Calculated properties

We ran PBEsol on polar orthorhombic ZrO2 with Ti substituting for 6.25% of the cations ((001) thin film under -2% epitaxial strain, equal biaxial, one Zr30Ti2O64 SQS supercell, single-domain, Cartesian 1 along the longest lattice vector of the polar cell, 3 along +P with fluorite as the zero of polarization) (remark: not checked against measurements) and found that its piezoelectric constant e33 is -0.91 C/m², its piezoelectric constant e31 is -1.09 C/m², its piezoelectric constant e32 is -2.06 C/m², its piezoelectric constant e15 is -0.13 C/m² and its piezoelectric constant e24 is 0.96 C/m².
When polar orthorhombic (Pca21) ZrO2 with Lu on 6.25% of the cation sites and compensating vacancies on 1.56% of the O sites ((111) thin film under +2% epitaxial strain, equal biaxial, one Zr30Lu2O63 SQS supercell, single-domain, Cartesian 1 along the longest lattice vector of the polar cell, 3 along +P with fluorite as the zero of polarization) is calculated with r2SCAN (remark: not checked against measurements), the piezoelectric constant e33 is -1.27 C/m², the piezoelectric constant e31 is -2.61 C/m², the piezoelectric constant e32 is -2.12 C/m², the piezoelectric constant e15 is -0.37 C/m² and the piezoelectric constant e24 is 0.78 C/m².
We ran PBEsol on wurtzite GaN with Sr on 12.5% of the cation sites and Ti on 12.5% of the cation sites (stress-free, one quasi-random Ga36Sr6Ti6N48 cell, single domain) (remark: not checked against measurements) and found that its piezoelectric constant e33 is 0.88 C/m², its piezoelectric constant e31 is -0.28 C/m², its piezoelectric constant e15 is -0.28 C/m² and its thin-film piezoelectric stress constant e31,f (clamped) is -0.62 C/m².
When indium-doped wurtzite GaN (16.7% of cation sites) ((0001) film, biaxial strain ε = -1%, one Ga40In8N48 quasirandom cell, no domain walls) is calculated with LDA (remark: not checked against measurements), the piezoelectric constant e33 is 0.79 C/m², the piezoelectric constant e31 is -0.60 C/m², the piezoelectric constant e15 is -0.40 C/m² and the thin-film piezoelectric stress constant e31,f (clamped) is -0.81 C/m².
We ran r2SCAN on polar orthorhombic (Pca21) Hf0.5Zr0.5O2 with Ba on 3.12% of the cation sites and compensating vacancies on 1.56% of the O sites ((001) thin film under -1% epitaxial strain, equal biaxial, one Zr16Hf15BaO63 SQS supercell, single-domain, Cartesian 1 along the longest lattice vector of the polar cell, 3 along +P with fluorite as the zero of polarization) (remark: not checked against measurements) and found that its piezoelectric constant e33 is -1.05 C/m², its piezoelectric constant e31 is -1.35 C/m², its piezoelectric constant e32 is -1.74 C/m², its piezoelectric constant e15 is -0.19 C/m² and its piezoelectric constant e24 is 0.67 C/m².
We ran r2SCAN+rVV10 on calcium-doped wurtzite ZnO (8.33% of cation sites) ((0001) film, biaxial strain ε = 0%, one Zn44Ca4O48 quasirandom cell, no domain walls) (remark: not checked against measurements) and found that its piezoelectric constant e33 is 1.50 C/m², its piezoelectric constant e31 is -0.66 C/m², its piezoelectric constant e15 is -0.50 C/m² and its thin-film piezoelectric stress constant e31,f (clamped) is -1.60 C/m².
We ran r2SCAN on wurtzite AlN with In on 16.7% of the cation sites, with the dopants filling adjacent basal planes in turn (stress-free, Al40In8N48 cell, single domain) (remark: not checked against measurements) and found that its piezoelectric constant e33 is 1.25 C/m², its piezoelectric constant e31 is -0.54 C/m², its piezoelectric constant e15 is -0.37 C/m² and its thin-film piezoelectric stress constant e31,f (clamped) is -0.89 C/m².
When Ca-Si co-doped wurtzite Al0.67Sc0.33N with 8.33% Ca and 8.33% Si on the cation sites (0 GPa, Al24Sc16Si4Ca4N48 quasirandom supercell, single configuration, one polar domain) is calculated with PBEsol (remark: not checked against measurements), the piezoelectric constant e33 is 2.80 C/m², the piezoelectric constant e31 is -0.65 C/m², the piezoelectric constant e15 is -0.27 C/m² and the thin-film piezoelectric stress constant e31,f (clamped) is -2.81 C/m².
When polar orthorhombic HfO2 with Ce substituting for 6.25% of the cations ((111) thin film under +3% epitaxial strain, equal biaxial, one Hf30Ce2O64 SQS supercell, single-domain, Cartesian 1 along the longest lattice vector of the polar cell, 3 along +P with fluorite as the zero of polarization) is calculated with LDA (remark: not checked against measurements; functionals disagree widely), the piezoelectric constant e33 is -1.58 C/m².
When wurtzite Al0.67Sc0.33N with Ti on 4.17% of the cation sites and C on 4.17% of the anion sites (stress-free, one quasi-random Al30Sc16Ti2C2N46 cell, single domain) is calculated with r2SCAN (remark: not checked against measurements), the piezoelectric constant e33 is 2.58 C/m², the piezoelectric constant e31 is -0.71 C/m², the piezoelectric constant e15 is -0.20 C/m² and the thin-film piezoelectric stress constant e31,f (clamped) is -2.38 C/m².
We ran LDA on lanthanum-doped wurtzite Ga0.75Sc0.25N (16.7% of cation sites) (0 GPa, Ga28Sc12La8N48 quasirandom supercell, single configuration, one polar domain) (remark: not checked against measurements) and found that its piezoelectric constant e33 is 1.83 C/m², its piezoelectric constant e31 is -0.65 C/m², its piezoelectric constant e15 is -0.51 C/m² and its thin-film piezoelectric stress constant e31,f (clamped) is -1.68 C/m².
We ran r2SCAN on wurtzite Zn0.67Mg0.33O doped with Al (12.5% of cation sites), charge-compensated by cation vacancies (6.25% of cation sites) (0 GPa, Zn23Mg16Al6O48 quasirandom supercell, single configuration, one polar domain) (remark: not checked against measurements) and found that its piezoelectric constant e33 is 1.55 C/m², its piezoelectric constant e31 is -0.59 C/m², its piezoelectric constant e15 is -0.41 C/m² and its thin-film piezoelectric stress constant e31,f (clamped) is -1.47 C/m².
We ran PBEsol on lanthanum-doped wurtzite GaN (16.7% of cation sites) ((0001) film, biaxial strain ε = +1%, one Ga40La8N48 quasirandom cell, no domain walls) (remark: not checked against measurements) and found that its piezoelectric constant e33 is 1.11 C/m², its piezoelectric constant e31 is -0.47 C/m², its piezoelectric constant e15 is -0.38 C/m² and its thin-film piezoelectric stress constant e31,f (clamped) is -0.88 C/m².
When calcium-doped wurtzite ZnO (25% of cation sites) (0 GPa, Zn36Ca12O48 quasirandom supercell, single configuration, one polar domain) is calculated with LDA (remark: not checked against measurements), the piezoelectric constant e33 is 1.84 C/m², the piezoelectric constant e31 is -0.65 C/m², the piezoelectric constant e15 is -0.45 C/m² and the thin-film piezoelectric stress constant e31,f (clamped) is -2.04 C/m².
When Mg-Zr co-doped wurtzite AlN with 8.33% Mg and 8.33% Zr on the cation sites ((0001) film, biaxial strain ε = 0%, one Al40Mg4Zr4N48 quasirandom cell, no domain walls) is calculated with r2SCAN+rVV10 (remark: not checked against measurements), the piezoelectric constant e33 is 1.92 C/m², the piezoelectric constant e31 is -0.67 C/m², the piezoelectric constant e15 is -0.33 C/m² and the thin-film piezoelectric stress constant e31,f (clamped) is -1.40 C/m².
When wurtzite GaN with Sc on 25% of the cation sites ((0001) film at 0% biaxial strain, one quasi-random Ga36Sc12N48 cell, single domain) is calculated with LDA (remark: not checked against measurements), the piezoelectric constant e33 is 1.58 C/m², the piezoelectric constant e31 is -0.56 C/m², the piezoelectric constant e15 is -0.29 C/m² and the thin-film piezoelectric stress constant e31,f (clamped) is -1.29 C/m².
We ran r2SCAN+rVV10 on polar orthorhombic (Pca21) ZrO2 with Yb on 12.5% of the cation sites and compensating vacancies on 3.12% of the O sites (zero stress, single Zr28Yb4O62 SQS, single domain, axis 1 ∥ long axis, axis 3 ∥ P (fluorite reference)) (remark: not checked against measurements; functionals disagree widely) and found that its piezoelectric constant e33 is -0.49 C/m².
We ran r2SCAN+rVV10 on wurtzite Al0.83Sc0.17N with compensating vacancies on 2.08% of the cation sites and compensating vacancies on 2.08% of the N sites (stress-free, one quasi-random Al39Sc8N47 cell, single domain) and found that its piezoelectric constant e33 is 2.07 C/m², its piezoelectric constant e31 is -0.62 C/m², its piezoelectric constant e15 is -0.27 C/m² and its thin-film piezoelectric stress constant e31,f (clamped) is -1.57 C/m².
When Zn-Hf co-doped wurtzite Al0.67Sc0.33N with 8.33% Zn and 8.33% Hf on the cation sites (0 GPa, Al24Sc16Hf4Zn4N48 quasirandom supercell, single configuration, one polar domain) is calculated with PBEsol (remark: not checked against measurements; functionals disagree widely), the piezoelectric constant e33 is 3.64 C/m².
We ran r2SCAN on polar orthorhombic (Pca21) Hf0.5Zr0.5O2 with Mg on 3.12% of the cation sites and compensating vacancies on 1.56% of the O sites ((001) thin film under 0% epitaxial strain, equal biaxial, one Zr16Hf15MgO63 SQS supercell, single-domain, Cartesian 1 along the longest lattice vector of the polar cell, 3 along +P with fluorite as the zero of polarization) (remark: not checked against measurements) and found that its piezoelectric constant e33 is -1.21 C/m², its piezoelectric constant e31 is -1.70 C/m², its piezoelectric constant e32 is -1.60 C/m², its piezoelectric constant e15 is -0.28 C/m² and its piezoelectric constant e24 is 0.66 C/m².
We ran PBEsol on Mg-Zr co-doped wurtzite AlN with 16.7% Mg and 16.7% Zr on the cation sites ((0001) film, biaxial strain ε = -3%, one Al32Mg8Zr8N48 quasirandom cell, no domain walls) (remark: not checked against measurements) and found that its piezoelectric constant e33 is 1.65 C/m², its piezoelectric constant e31 is -0.76 C/m², its piezoelectric constant e15 is -0.59 C/m² and its thin-film piezoelectric stress constant e31,f (clamped) is -1.46 C/m².
When lutetium-doped wurtzite GaN (16.7% of cation sites) ((0001) film, biaxial strain ε = 0%, one Ga40Lu8N48 quasirandom cell, no domain walls) is calculated with r2SCAN+rVV10 (remark: not checked against measurements), the piezoelectric constant e33 is 1.26 C/m², the piezoelectric constant e31 is -0.52 C/m², the piezoelectric constant e15 is -0.30 C/m² and the thin-film piezoelectric stress constant e31,f (clamped) is -1.01 C/m².
When polar orthorhombic (Pca21) ZrO2 with Mg on 3.12% of the cation sites and Mo on 3.12% of the cation sites (stress-free, one quasi-random Zr30MgMoO64 cell, single domain, axis 1 the long one and 3 along the polarization as counted from fluorite) is calculated with LDA (remark: not checked against measurements), the piezoelectric constant e33 is -1.85 C/m², the piezoelectric constant e31 is -1.56 C/m², the piezoelectric constant e32 is -1.80 C/m², the piezoelectric constant e15 is -0.23 C/m² and the piezoelectric constant e24 is 0.80 C/m².
We ran PBEsol on neodymium-doped wurtzite GaN (25% of cation sites) (0 GPa, Ga36Nd12N48 quasirandom supercell, single configuration, one polar domain) (remark: not checked against measurements) and found that its piezoelectric constant e33 is 1.25 C/m², its piezoelectric constant e31 is -0.65 C/m², its piezoelectric constant e15 is -0.40 C/m² and its thin-film piezoelectric stress constant e31,f (clamped) is -1.20 C/m².
When lanthanum-doped wurtzite GaN (8.33% of cation sites) ((0001) film, biaxial strain ε = +3%, one Ga44La4N48 quasirandom cell, no domain walls) is calculated with r2SCAN+rVV10 (remark: not checked against measurements), the piezoelectric constant e33 is 1.29 C/m², the piezoelectric constant e31 is -0.20 C/m², the piezoelectric constant e15 is -0.19 C/m² and the thin-film piezoelectric stress constant e31,f (clamped) is -0.59 C/m².
When Zn-Nb co-doped wurtzite GaN with 33.3% Zn and 16.7% Nb on the cation sites (0 GPa, Ga24Zn16Nb8N48 quasirandom supercell, single configuration, one polar domain) is calculated with LDA (remark: not checked against measurements), the piezoelectric constant e33 is 1.72 C/m², the piezoelectric constant e31 is -0.48 C/m², the piezoelectric constant e15 is -0.19 C/m² and the thin-film piezoelectric stress constant e31,f (clamped) is -1.25 C/m².
We ran PBEsol on ZrO2, polar orthorhombic Pca21 structure, O sublattice 3.12% vacant with no charge compensation (single-domain (111)-oriented film, 0% biaxial strain, Zr32O62 supercell, axis 1 along the long axis, axis 3 along the polarization referenced to fluorite) (remark: not checked against measurements) and found that its piezoelectric constant e33 is -1.92 C/m², its piezoelectric constant e31 is -1.35 C/m², its piezoelectric constant e32 is -1.72 C/m², its piezoelectric constant e15 is -0.23 C/m² and its piezoelectric constant e24 is 0.76 C/m².
When yttrium-doped wurtzite Al0.67Sc0.33N (8.33% of cation sites) ((0001) film, biaxial strain ε = -2%, one Al28Sc16Y4N48 quasirandom cell, no domain walls) is calculated with PBEsol (remark: not checked against measurements), the piezoelectric constant e33 is 2.13 C/m², the piezoelectric constant e31 is -0.72 C/m², the piezoelectric constant e15 is -0.44 C/m² and the thin-film piezoelectric stress constant e31,f (clamped) is -2.01 C/m².
When polar orthorhombic Hf0.5Zr0.5O2 with Ce substituting for 25% of the cations (zero stress, single Hf12Zr12Ce8O64 SQS, single domain, axis 1 ∥ long axis, axis 3 ∥ P (fluorite reference)) is calculated with r2SCAN+rVV10 (remark: not checked against measurements; functionals disagree widely), the piezoelectric constant e33 is -1.30 C/m².
When Pca2₁ ZrO2 with Si on 6.25% and Ce on 6.25% of the cation sites (zero stress, single Zr28Si2Ce2O64 SQS, single domain, axis 1 ∥ long axis, axis 3 ∥ P (fluorite reference)) is calculated with LDA (remark: not checked against measurements), the piezoelectric constant e33 is -2.06 C/m², the piezoelectric constant e31 is -1.41 C/m², the piezoelectric constant e32 is -1.86 C/m², the piezoelectric constant e15 is -0.14 C/m² and the piezoelectric constant e24 is 0.97 C/m².
When polar orthorhombic (Pca21) Hf0.5Zr0.5O2 with Y on 12.5% of the cation sites and compensating vacancies on 3.12% of the O sites ((001) thin film under -2% epitaxial strain, equal biaxial, one Hf14Zr14Y4O62 SQS supercell, single-domain, Cartesian 1 along the longest lattice vector of the polar cell, 3 along +P with fluorite as the zero of polarization) is calculated with r2SCAN (remark: not checked against measurements), the piezoelectric constant e33 is -0.08 C/m², the piezoelectric constant e31 is 0.37 C/m², the piezoelectric constant e32 is -1.29 C/m², the piezoelectric constant e15 is 0.36 C/m² and the piezoelectric constant e24 is 0.86 C/m².
When wurtzite Al0.67Sc0.33N with Ca on 6.25% of the cation sites and compensating vacancies on 2.08% of the N sites (0 GPa, Al29Sc16Ca3N47 quasirandom supercell, single configuration, one polar domain) is calculated with r2SCAN (remark: not checked against measurements), the piezoelectric constant e33 is 2.43 C/m², the piezoelectric constant e31 is -0.58 C/m², the piezoelectric constant e15 is -0.31 C/m² and the thin-film piezoelectric stress constant e31,f (clamped) is -2.03 C/m².